{"formula": "NiSbO4", "sg": "I41md, #109", "xc": "r2SCAN+U", "DOS at the Fermi level [per eV per atom]": 0.032}
{"formula": "RbTiI3", "sg": "P63/mmc, #194", "xc": "r2SCAN+rVV10", "maximum local moment m_max [μ_B]": 1.54, "saturation magnetization [T]": 0.00}
{"formula": "KPt3AlO8", "sg": "R-3m, #166", "xc": "r²SCAN", "computed bandgap [eV]": 2.48}
{"formula": "Mg2CoNi3", "sg": "P63/mmc, #194", "case": "NM calculation", "xc": "r²SCAN", "D_calc [g/cm^3]": 6.21, "cohesive energy (E_coh) [eV atom⁻¹]": 3.73, "DOS at the Fermi level [per eV per atom]": 1.441}
{"formula": "CsLuTe2", "sg": "I4/mcm", "xc": "r2SCAN+rVV10", "formation energy from the elements [eV atom⁻¹]": -1.41}
{"formula": "1T-PtS2", "xc": "r2SCAN+D4", "net magnetization [Bohr magnetons per atom]": 0.00}
{"formula": "RbCrCl3", "sg": "P4/mbm, #127", "xc": "r2SCAN+U", "maximum local moment m_max [μ_B]": 3.48, "saturation magnetization [T]": 0.37, "min(E_non-FM) − EFM [meV per magnetic atom]": 6}
{"formula": "ScNbO4", "sg": "I41/a", "xc": "r²SCAN", "atomic volume [A^3/atom]": 10.9}